Simulation summary

IrPtSi (F-43m, cubic), (110) surface, film thickness 8.0 Å by HSE → work function φ 5.11 eV
Al2CaZn2, (100)-oriented slab, ~8 Å thick, outermost Al replaced by Ga by LDA → work function φ 3.97 eV
Ir8Ti (I4/mmm, tetragonal), (110) surface, film thickness 5.7 Å by r²SCAN → density of states within about 0.2 eV of the Fermi energy 1.186 states/eV per atom
GeS3Sn (P21/c, monoclinic), 2D sheet, 1-layer by MS-B86bl → ionization potential (IP) 5.64 eV
IPtSr2 (P21/m, monoclinic), (001) surface, film thickness 9.0 Å by MACE-MPA-0 (machine-learned potential) → surface energy 0.09 J/m2
Al2Ni3Ru2Si3 (Amm2, orthorhombic) by HSE → theoretical bandgap energy 0.00 eV
Fr4HfTe4 (I-42m, tetragonal), (110) surface, film thickness 5.5 Å by r²SCAN → ionization potential (IP) 3.79 eV
As2La4SbTe (P2/m, monoclinic), Br-on-Te substitution, 1 out of 4 by GGA-PBEsol → density of states within about 0.4 eV of the Fermi energy 0.347 states/eV per atom
AlIn5P4Sb2 (Pmm2, orthorhombic) by GGA-PBEsol → theoretical electronic gap between occupied and empty levels 0.055 eV
AuRu2Sc3 (P4/mmm, tetragonal), (110) surface, film thickness 9.2 Å by MGGAC → work function φ 4.13 eV
AlPt8 (I4/mmm, tetragonal), (100) surface, film thickness 12.4 Å by GGA-PBEsol → density of states within about 0.2 eV of the Fermi energy 1.137 states/eV per atom
CrMo7N8 (P3m1, trigonal), In-on-Mo substitution (site 3 of 3), 1 out of 14 by GGA-PBEsol → density of states within about 0.4 eV of the Fermi energy 0.467 states/eV per atom, spin polarisation in the vicinity of the Fermi level -4.34 %, total magnetic moment per cell 0.879 μ_B, highest spin magnetic moment among all atomic sites 0.669 μ_B
MgNbZn2 (P4/mmm, tetragonal), neutral Zn vacancy, 32 atoms per supercell by r²SCAN → density of states within about 0.4 eV of the Fermi energy 0.343 states/eV per atom
CuOY3 (Cmcm, orthorhombic), neutral Y-on-Cu antisite, 30 atoms per supercell by GGA-PBEsol → density of states within about 0.4 eV of the Fermi energy 0.796 states/eV per atom
YbNi2P2 (I4/mmm), (100) surface, 7.7 Å film by HSE → theoretical bandgap energy 0.00 eV
Al12As2GeP7Sb2 (P1, triclinic), middle one of the dopant pairs by LDA (remark: doubtful: it includes the strain energy of another functional's geometry) → energy of the pair relative to the two isolated defects 0.114 eV
Pb4Se2SnTe3 (C2/m, monoclinic), I-on-Te substitution (site 2 of 2), 1 out of 9 by HSE → theoretical largest spacing between adjacent energy levels near the Fermi level 0.643 eV, theoretical electronic gap between occupied and empty levels 0.000 eV
caesium peroxide (Cmce, orthorhombic), (110) surface, film thickness 10.6 Å by HSE → CBM depth below vacuum 0.64 eV
Ba4Bi2S (C2/m, monoclinic) by HSE (remark: doubtful) → conduction-band effective mass 0.17 m₀
La4HfAs5 (I4), (110) surface, 13.3 Å film by r²SCAN → density of states within about 0.2 eV of the Fermi energy 0.252 states/eV per atom
CoLa3 (Pnma, orthorhombic), (001) surface, film thickness 13.0 Å by HSE → density of states within about 0.2 eV of the Fermi energy 0.912 states/eV per atom
CaO4Ti2 (Cmcm, orthorhombic), Li-on-Ti substitution, 1 out of 12 by r²SCAN+D3(BJ)+SOC → density of states within about 0.4 eV of the Fermi energy 0.332 states/eV per atom
Ag3La3Zn8 (C2/m, monoclinic) by optPBE-vdW → density of states within about 0.4 eV of the Fermi energy 0.591 states/eV per atom
ZrOsAs (P31m), Al substituting for As (next to 6 Os and 3 Zr), 1 in 9 by rSCAN (remark: doubtful: the cells may differ in a second way, such as a distortion that only some of them made, so their differences needn't come from the stated change) → density of states within about 0.4 eV of the Fermi energy 0.414 states/eV per atom
pyrite-type plumbic oxide, Zn-on-Pb substitution, 12.5% Zn-doped by r²SCAN → theoretical electronic gap between occupied and empty levels 0.000 eV
AsGe2La4 (I-42d, tetragonal), Bi-on-As substitution, 1 out of 4 by GGA-PBEsol → substitution energy E_sub 1.05 eV
InGa5Te4S2 (Cm), sheet, 3 layers by BEEF-vdW → hole effective mass (harmonic mean over directions) 2.530 m₀
UWB4 (Cmmm) by r²SCAN (remark: doubtful) → highest spin magnetic moment among all atomic sites 1.744 μ_B
Pt5RhTa6 (Immm, orthorhombic), (001) surface, film thickness 17.8 Å by HISS (remark: doubtful: it includes the strain energy of another functional's geometry) → surface energy 3.05 J/m2
MoAl5 (C2/c), Sr substituting for Mo, 1 in 6 by LDA → density of states within about 0.4 eV of the Fermi energy 0.316 states/eV per atom
Zr2TaRh (P4/mmm), (110) surface, 7.0 Å film by HSE → density of states within about 0.2 eV of the Fermi energy 0.971 states/eV per atom
AsIrTe (P21/c, monoclinic), (100) surface, film thickness 12.4 Å by GW (G₀W₀@r²SCAN) → theoretical minimum direct energy gap 1.093 eV